Computed values

When the elementary step IrH(PF3)4* → IrH(PF3)3* + PF3* on Ir(111) at an P precoverage of 5.0 nm⁻² (1.61 nm² cell) is calculated with rev-vdW-DF2 (remark: this method puts whole depositions too far uphill; the surface itself rearranges; the layer rearranges into a higher form than its reference, and a lower one may exist), the reaction energy at infinite separation of the adsorbed species is -1.25 eV.

We ran HSE06 on antisite Ga on the As sublattice complexed with Zn replacing Ga in cubic GaAs (in its lowest form at each charge) and found that its relaxation volume of the defect with charge 0 is 8.6 Å3, its lower bound over defect orientations of the formation energy change per unit tensile biaxial strain in the (001) plane, defect charge 0 is -66 meV/%, its biaxial strain coefficient of the defect formation energy ((001) plane, tensile positive), highest value over all orientations, charge state 0 is -34 meV/%, its minimum ∂E_form/∂ε over orientations, uniaxial tension along [110] with lateral relaxation, charge state 0 is -75 meV/% and its highest slope of formation energy vs. tensile strain among defect orientations, uniaxial stress along [110], charge 0 is 10 meV/%.

When an In atom (neighbours O at 2.09, 2.13, 2.18, 2.18 and 2.18 Å; H at 1.87 Å; nearest metal In at 3.13 Å; 1.87 Å from the defect) at an O vacancy with one H 3.7 Å away (charge -1; as H on metal; the missing O was bonded to 3 In; the metals nearest to the vacant site are In at 1.9 Å, In at 2.0 Å, In at 2.4 Å, In at 2.7 Å and Zn at 4.0 Å) in a-InZnO (In:Zn = 5:1) is calculated with HSE06 on r2SCAN geometries (remark: such values missed their lab check, which had only other elements; a learned potential made the glass; the structure isn't a minimum in HSE06; it may ionize in a larger cell; metals trap two of the electrons, and in HSE06 such forms are almost never as stable as charge +1), the indium-115 quadrupolar coupling C_Q is 160 MHz and the asymmetry η_Q of the quadrupole coupling tensor is 0.80.

When a P vacancy with added F near the interface of pseudomorphic In0.5Ga0.5As on InP(001) (2.3 Å into the InP from interface 1) is calculated with r²SCAN (remark: one site in one model; shallow levels aren't counted; includes a wider rearrangement of the stack), the stable charge state q at E_F = E_V (In0.5Ga0.5As) is 2 e and the q (E_F at In0.5Ga0.5As CBM) is 0.00 e.

We ran r2SCAN ΔSCF on r2SCAN+rVV10 geometries on an F atom (bonded to C; one of 3 alike) of intact adsorbed CF3COOH on adsorbate-free W(110) (coverage 0.88 per nm²) (remark: not checked against measurements) and found that its F 1s BE shift (after adding the work function of the surface without adsorbates, reference: F attached to C in CF3COOH vapor) is -1.93 eV, its F 1s BE shift, initial-state part (adsorbate-free surface WF added, reference: F bonded to C in gas-phase CF3COOH) is -0.02 eV and its F 1s BE shift due to final-state effects, referenced to F bound to C in CF3COOH vapor (WF of the adsorbate-free surface added to the BE) is -1.91 eV.

We ran r²SCAN on an In atom (bonded to 5 O; 3.08 Å from the defect) at an O vacancy (charge +2; the missing O was bonded to 1 In and 3 Zn; nearest metals Zn at 2.2 Å, Zn at 2.2 Å, Zn at 2.3 Å, In at 2.4 Å and Zn at 3.0 Å) in amorphous In-Ga-Zn-O (In:Ga:Zn = 1:3:6) (remark: not checked against measurements; a learned potential made the glass; includes a lasting rearrangement of the glass; without the cell's charged background, about 0.2 eV higher per unit of positive charge; with the core hole its sign may differ) and found that its initial-state In 1s core-level shift (CLS) from the mean In binding energy in the defect-free film is 0.70 eV and its defect-induced initial-state shift in the In 1s binding energy of the same atom is 0.43 eV.

We ran optB88-vdW//rev-vdW-DF2 on the reaction N2H4* → 2 NH2* on Rh(211) precovered with 1.7 hfac per nm² (1.78 nm² cell, hfac: hexafluoroacetylacetonate) (remark: the same calculation in rev-vdW-DF2 missed its lab check on clean surfaces' barriers; the layer has a lower arrangement that the search missed; the search may have missed a lower arrangement of the layer; the clean surface's cell may differ in width) and found that its change in apparent activation energy relative to the clean surface, both measured from the gas phase is -0.46 eV.

We ran r²SCAN on Sr replacing Hf complexed with an O-site vacancy in monoclinic HfO2 (in its lowest form at each charge) (remark: not checked against measurements) and found that its (0/-) charge transition level above the VBM is 3.55 eV, its shift per unit pressure of the (0/-1) defect level measured from the valence band edge, E_T − E_V is 2 meV/GPa and its pressure coefficient of the energy separation from the (0/-1) level up to the CBM is 3 meV/GPa.